triclinic Zr3Se2S4 (P-1, No. 2), -0.5% biaxial strain in the (001) plane
functional: PBE+D3(BJ)
orientationally averaged effective hole mass (harmonic average): 0.490 m_0
elastic strain energy: 0.702 meV/atom
direction-averaged in-plane stress σip (positive for tension): -0.760 GPa

SnSe, sheet
functional: WC
remark: doubtful
electron affinity χ: 4.03 eV

tetragonal ordered Hf0.5Zr0.5O2 (P-4m2, No. 115), -1% uniaxial strain along [001]
functional: DFT (PBE)
average Poisson strain: 0.101 %

CdHgSTe (Pmm2), -0.5% biaxial strain in the (001) plane
functional: DFT (PBE)
first-shell S bond distance (max.): 2.646 Å
out-of-plane strain ε⊥ for the (001) orientation: 0.720 %

NaAlSi2O6 jadeite
functional: DFT-LDA
remark: doubtful: it includes the strain energy of another functional's geometry
heat of formation: -3.14 eV per atom
experimental value: formation enthalpy -3032.8 kJ/mol (jadeite, 298 K)

tetragonal TiMoRu3Ir3 (P4mm, No. 99)
functional: MACE-MPA-0 (machine-learned potential)
heat of formation: -0.31 eV per atom

tetragonal SnSi2 (I4/mmm, No. 139)
functional: GFN1-xTB (tight binding)
total-energy difference E − E_I-4m2: 38.54 meV/atom

orthorhombic ordered Si0.5Ge0.5O2 (Cmmm, No. 65)
functional: GW (G0W0@LDA)
theoretical energy band gap: 5.00 eV

monoclinic GeSi2 (C2/m, No. 12), +2.4% uniaxial strain along [100]
functional: DFT (PBEsol)
lowest q = 0 optical phonon frequency ν_opt (minus sign if imaginary): 98.66 1/cm

tetragonal Cs2PdI6 (I4/mmm, No. 139)
functional: DFT (PBEsol)
heat of formation: -1.02 eV per atom

trigonal Au3In2 (P-3m1, No. 164)
functional: r2SCAN meta-GGA
atomic volume: 21.2 A^3/atom

CdIn2GeO6 (R3)
functional: DFT-LDA
theoretical minimum direct energy gap: 1.150 eV

trigonal LaYO3 (P3m1, No. 156)
functional: r2SCAN meta-GGA
remark: doubtful: it includes the strain energy of another functional's geometry
heat of formation: -3.71 eV per atom

monoclinic RuPdNi2Si4 (Pm, No. 6), +0.75% uniaxial strain along [010]
functional: PET-OMAD-S (machine-learned potential)
elastic strain energy: 0.217 meV/atom
σ (uniaxial, tension positive): 0.702 GPa

orthorhombic ordered Na0.25Rb0.75H (Pmmm, No. 47), Pmm2 order
functional: PET-MAD-S 1.6 (machine-learned potential)
energy relative to the Pmmm ordering: 0.000 meV/atom

orthorhombic Pb3HfTi2O9 (Cmmm, No. 65), at 8 GPa
functional: DFT-LDA
lattice parameter a: 5.514 Å
b lattice parameter: 16.54 Å
unit-cell edge length c: 3.926 Å
theoretical density: 9.646 g/cc
average nearest-neighbor distance ⟨dNN⟩: 2.058 Å
minimum distance from Hf to its nearest neighbors: 1.963 Å

B2 CoFe (Pm-3m)
functional: r2SCAN meta-GGA
remark: doubtful: it includes the strain energy of another functional's geometry
total-energy difference E − E_C2/m: -88.12 meV/atom

rhombohedral Na2TaNbO6 (R3, No. 146)
functional: revPBE
remark: doubtful: it includes the strain energy of another functional's geometry
heat of formation: -2.57 eV per atom

SrAu5 (P6/mmm)
functional: r2SCAN meta-GGA
remark: without LO-TO splitting
ω_max(Γ): 174 1/cm

Li2TaNbO6 (R-3), +1.5% uniaxial strain along [11-20]
functional: DFT (PBE)
lattice parameter a: 5.224 Å
unit-cell edge length c: 13.79 Å
theoretical density: 5.820 g/cc
average nearest-neighbor distance ⟨dNN⟩: 2.000 Å
minimum distance from Nb to its nearest neighbors: 1.992 Å
first-shell Nb bond distance (max.): 2.004 Å

rhombohedral RuCo2NiSi8 (R3m, No. 160)
functional: r2SCAN meta-GGA
lattice parameter a: 3.776 Å
unit-cell edge length c: 38.35 Å
theoretical density: 5.283 g/cc
average nearest-neighbor distance ⟨dNN⟩: 2.295 Å
minimum distance from Ru to its nearest neighbors: 2.386 Å
first-shell Ru bond distance (max.): 2.556 Å

hexagonal PdPtSi (P-62m, No. 189), on the lattice of PdNiSi
functional: vdW-DF
density of states within about 0.2 eV of the Fermi energy: 0.147 states/eV per atom

cubic ordered AlSb0.25As0.75 (P-43m, No. 215), +3% uniaxial strain along [001]
functional: DFT (PBE)
theoretical energy band gap: 0.67 eV

SnO, 2D sheet, +4% biaxial strain in its plane
functional: DFT-LDA
electron affinity χ: 3.11 eV